First-principles data

neutral Be atom interacting with a neutral Nb atom in vacuum, lowest electronic state found, spin-unrestricted; scalar-relativistic r2SCAN; net number of unpaired spins (0.1 Å apart) 3; net number of unpaired spins (0.125 Å apart) 3; net number of unpaired spins (0.15 Å apart) 3; net number of unpaired spins (0.2 Å apart) 3; net number of unpaired spins (0.25 Å apart) 3; net number of unpaired spins (0.3 Å apart) 3
neutral Kr atom interacting with a neutral Ag atom in vacuum, lowest electronic state found, spin-unrestricted; scalar-relativistic CCSD(T) (remark: unlike r2SCAN's); net number of unpaired spins (0.5 Å apart) 1
an isolated pair of neutral Lu and Os atoms, lowest electronic state found, spin-unrestricted; scalar-relativistic ωB97M-V (remark: unlike r2SCAN's); net number of unpaired spins (0.45 Å apart) 3; net number of unpaired spins (0.5 Å apart) 3
an isolated pair of neutral C and La atoms, lowest electronic state found, spin-unrestricted; scalar-relativistic r2SCAN; net number of unpaired spins (1 Å apart) 1; net number of unpaired spins (1.1 Å apart) 1; net number of unpaired spins (1.2 Å apart) 1; net number of unpaired spins (1.3 Å apart) 1; net number of unpaired spins (1.4 Å apart) 1; net number of unpaired spins (1.5 Å apart) 1
an isolated pair of neutral Zr and Bi atoms, lowest electronic state found, spin-unrestricted; scalar-relativistic PBE0 (remark: unlike r2SCAN's); net number of unpaired spins (2 Å apart) 1
an isolated pair of neutral Al and Br atoms, lowest electronic state found, spin-unrestricted; scalar-relativistic ωB97M-V (remark: unlike r2SCAN's); net number of unpaired spins (0.3 Å apart) 2; net number of unpaired spins (0.45 Å apart) 2; net number of unpaired spins (0.5 Å apart) 2
neutral Ta atom interacting with a neutral W atom in vacuum, lowest electronic state found, spin-unrestricted; scalar-relativistic r2SCAN; net number of unpaired spins (1.2 Å apart) 1; net number of unpaired spins (1.3 Å apart) 1; net number of unpaired spins (1.4 Å apart) 1; net number of unpaired spins (1.5 Å apart) 1; net number of unpaired spins (1.6 Å apart) 1; net number of unpaired spins (1.8 Å apart) 1
neutral As atom interacting with a neutral Cd atom in vacuum, lowest electronic state found, spin-unrestricted; scalar-relativistic r2SCAN (remark: spin-contaminated, so the true ground state's may differ); net number of unpaired spins (0.35 Å apart) 1
neutral Tc atom interacting with a neutral Cd atom in vacuum, lowest electronic state found, spin-unrestricted; scalar-relativistic LDA (remark: unlike r2SCAN's); net number of unpaired spins (0.8 Å apart) 1; net number of unpaired spins (1.3 Å apart) 1; net number of unpaired spins (1.6 Å apart) 1; net number of unpaired spins (2.2 Å apart) 3
neutral I atom interacting with a neutral Bi atom in vacuum, lowest electronic state found, spin-unrestricted; scalar-relativistic r2SCAN; net number of unpaired spins (1 Å apart) 2; net number of unpaired spins (1.1 Å apart) 2; net number of unpaired spins (1.2 Å apart) 2; net number of unpaired spins (1.3 Å apart) 2; net number of unpaired spins (1.4 Å apart) 2; net number of unpaired spins (1.5 Å apart) 2
neutral O atom interacting with a neutral Bi atom in vacuum, lowest electronic state found, spin-unrestricted; scalar-relativistic r2SCAN; net number of unpaired spins (0.5 Å apart) 3; net number of unpaired spins (0.6 Å apart) 3; net number of unpaired spins (0.7 Å apart) 1; net number of unpaired spins (0.8 Å apart) 1; net number of unpaired spins (0.9 Å apart) 3; net number of unpaired spins (1 Å apart) 3
neutral Be atom interacting with a neutral Br atom in vacuum, lowest electronic state found, spin-unrestricted; scalar-relativistic r2SCAN; net number of unpaired spins (0.35 Å apart) 1; net number of unpaired spins (0.4 Å apart) 1; net number of unpaired spins (0.45 Å apart) 1; net number of unpaired spins (0.5 Å apart) 1; net number of unpaired spins (0.6 Å apart) 1; net number of unpaired spins (0.7 Å apart) 1
neutral Ar atom interacting with a neutral Ca atom in vacuum, lowest electronic state found, spin-unrestricted; scalar-relativistic ωB97M-V (remark: unlike r2SCAN's); net number of unpaired spins (0.2 Å apart) 0.00; net number of unpaired spins (0.25 Å apart) 0.00
an isolated pair of neutral Hg and Bi atoms, lowest electronic state found, spin-unrestricted; scalar-relativistic r2SCAN; net number of unpaired spins (1.6 Å apart) 1; net number of unpaired spins (1.8 Å apart) 1; net number of unpaired spins (2 Å apart) 1; net number of unpaired spins (2.2 Å apart) 1; net number of unpaired spins (2.4 Å apart) 3; net number of unpaired spins (2.6 Å apart) 3
neutral Al atom interacting with a neutral Co atom in vacuum, lowest electronic state found, spin-unrestricted; scalar-relativistic r2SCAN; net number of unpaired spins (0.45 Å apart) 0.00; net number of unpaired spins (0.5 Å apart) 0.00; net number of unpaired spins (0.6 Å apart) 2; net number of unpaired spins (0.7 Å apart) 2; net number of unpaired spins (0.8 Å apart) 2; net number of unpaired spins (0.9 Å apart) 2
neutral Rb atom interacting with a neutral In atom in vacuum, lowest electronic state found, spin-unrestricted; scalar-relativistic CCSD(T) (remark: unlike r2SCAN's); net number of unpaired spins (0.5 Å apart) 2
an isolated pair of neutral Mg and Kr atoms, lowest electronic state found, spin-unrestricted; scalar-relativistic MP2 (remark: unlike r2SCAN's); net number of unpaired spins (0.3 Å apart) 2; net number of unpaired spins (0.35 Å apart) 2; net number of unpaired spins (0.4 Å apart) 2; net number of unpaired spins (0.45 Å apart) 2; net number of unpaired spins (0.5 Å apart) 2; net number of unpaired spins (0.6 Å apart) 2
neutral O atom interacting with a neutral Tc atom in vacuum, lowest electronic state found, spin-unrestricted; scalar-relativistic MP2 (remark: unlike r2SCAN's); net number of unpaired spins (1.5 Å apart) 1
neutral N atom interacting with a neutral Cd atom in vacuum, lowest electronic state found, spin-unrestricted; scalar-relativistic r2SCAN; net number of unpaired spins (1.6 Å apart) 1; net number of unpaired spins (1.8 Å apart) 3; net number of unpaired spins (2 Å apart) 3; net number of unpaired spins (2.2 Å apart) 3
a free neutral Zr atom, lowest spin-unrestricted state found; scalar-relativistic CCSD(T); net number of unpaired spins 2
an isolated pair of neutral F and Y atoms, lowest electronic state found, spin-unrestricted; scalar-relativistic MP2 (remark: unlike r2SCAN's); net number of unpaired spins (0.3 Å apart) 2; net number of unpaired spins (0.35 Å apart) 2; net number of unpaired spins (0.4 Å apart) 2; net number of unpaired spins (0.45 Å apart) 2; net number of unpaired spins (0.5 Å apart) 2; net number of unpaired spins (0.6 Å apart) 2
neutral Si atom interacting with a neutral Ba atom in vacuum, lowest electronic state found, spin-unrestricted; scalar-relativistic ωB97M-V (remark: unlike r2SCAN's); net number of unpaired spins (2.4 Å apart) 0.00
an isolated pair of neutral Tc and Tl atoms, lowest electronic state found, spin-unrestricted; scalar-relativistic LDA (remark: unlike r2SCAN's); net number of unpaired spins (0.5 Å apart) 0.00; net number of unpaired spins (1.1 Å apart) 0.00; net number of unpaired spins (1.5 Å apart) 0.00
neutral Sr atom interacting with a neutral Cd atom in vacuum, lowest electronic state found, spin-unrestricted; scalar-relativistic r2SCAN; net number of unpaired spins (1.4 Å apart) 2; net number of unpaired spins (1.5 Å apart) 2; net number of unpaired spins (1.6 Å apart) 2; net number of unpaired spins (1.8 Å apart) 2; net number of unpaired spins (2 Å apart) 2; net number of unpaired spins (2.2 Å apart) 2
neutral He atom interacting with a neutral Sc atom in vacuum, lowest electronic state found, spin-unrestricted; scalar-relativistic LDA (remark: unlike r2SCAN's); net number of unpaired spins (0.7 Å apart) 1
neutral Rh atom interacting with a neutral Pb atom in vacuum, lowest electronic state found, spin-unrestricted; scalar-relativistic ωB97M-V (remark: unlike r2SCAN's); net number of unpaired spins (0.5 Å apart) 3
an isolated pair of neutral He and Os atoms, lowest electronic state found, spin-unrestricted; scalar-relativistic r2SCAN (remark: spin-contaminated, so the true ground state's may differ); net number of unpaired spins (0.35 Å apart) 0.00; net number of unpaired spins (0.4 Å apart) 0.00; net number of unpaired spins (0.45 Å apart) 0.00; net number of unpaired spins (0.5 Å apart) 0.00; net number of unpaired spins (0.6 Å apart) 0.00; net number of unpaired spins (0.7 Å apart) 0.00
neutral W atom interacting with a neutral Au atom in vacuum, lowest electronic state found, spin-unrestricted; scalar-relativistic r2SCAN; net number of unpaired spins (1 Å apart) 5; net number of unpaired spins (1.1 Å apart) 5; net number of unpaired spins (1.2 Å apart) 5; net number of unpaired spins (1.3 Å apart) 5; net number of unpaired spins (1.4 Å apart) 5; net number of unpaired spins (1.5 Å apart) 5
neutral Sb atom interacting with a neutral Bi atom in vacuum, lowest electronic state found, spin-unrestricted; scalar-relativistic LDA (remark: unlike r2SCAN's); net number of unpaired spins (0.6 Å apart) 2; net number of unpaired spins (0.7 Å apart) 0.00; net number of unpaired spins (0.8 Å apart) 2
an isolated pair of neutral He and Si atoms, lowest electronic state found, spin-unrestricted; scalar-relativistic r2SCAN; net number of unpaired spins (0.6 Å apart) 2; net number of unpaired spins (0.7 Å apart) 2; net number of unpaired spins (0.8 Å apart) 2; net number of unpaired spins (0.9 Å apart) 2; net number of unpaired spins (1 Å apart) 2; net number of unpaired spins (1.1 Å apart) 2
neutral Be atom interacting with a neutral Al atom in vacuum, lowest electronic state found, spin-unrestricted; scalar-relativistic r2SCAN; net number of unpaired spins (0.25 Å apart) 1; net number of unpaired spins (0.3 Å apart) 3; net number of unpaired spins (0.35 Å apart) 3; net number of unpaired spins (0.4 Å apart) 3; net number of unpaired spins (0.45 Å apart) 3; net number of unpaired spins (0.5 Å apart) 3
an isolated pair of neutral Si atoms, lowest electronic state found, spin-unrestricted; scalar-relativistic Hartree-Fock (remark: unlike r2SCAN's); net number of unpaired spins (0.125 Å apart) 2